Simulation summary

With DFT-r2SCAN, we obtain for triclinic CdAlGaSe₃Te (#1) (ε_biax = +1.5% in the (100) plane) a largest Ga–ligand distance in the first coordination shell of 2.619 Å and a lattice strain perpendicular to the (100) planes of -1.171 %.

Calculations on orthorhombic InGa₃SbAs₃ (#38) (under 1 GPa pressure) with DFT-r2SCAN yield a largest Ga–ligand distance in the first coordination shell of 2.632 Å and a volume change of -1.523 %.

Calculations on orthorhombic ordered Ga₀.₂Al₀.₈N (#44) (+0.5% axial strain in the [100] direction) with DFT-r2SCAN yield a largest Ga–ligand distance in the first coordination shell of 1.957 Å and an avg. transverse strain εT of -0.118 %.

With r2SCAN+D3(BJ), we obtain for monoclinic In₂Ga₂Se₃Te (#8) (ε_biax = +2% in the (100) plane) a largest Ga–ligand distance in the first coordination shell of 2.670 Å and a lattice strain perpendicular to the (100) planes of -1.437 %.